| Crystal | System | Method | Mean length of the Pb atom's bonds to the host (in the second atomic layer) [Å] | Mean length of the Pb atom's bonds to the host (in the third atomic layer (between the dimer rows)) [Å] | Mean length of the Pb atom's bonds to the host (in the fourth atomic layer (between the dimer rows)) [Å] | Mean length of the Pb atom's bonds to the host (in the fourth atomic layer (under a dimer row)) [Å] | Mean length of the Pb atom's bonds to the host (in the sixth atomic layer) [Å] | Mean length of the Pb atom's bonds to the host (in the ninth atomic layer) [Å] |
|---|---|---|---|---|---|---|---|---|
| clean Si(001)-(2×1) surface with Sb as the topmost atomic layer | neutral Pb atom on Si's site, 2.36 nm² slab cell | r2SCAN+rVV10 | 2.73 | 2.61 | 2.60 | 2.56 | 2.57 | 2.57 |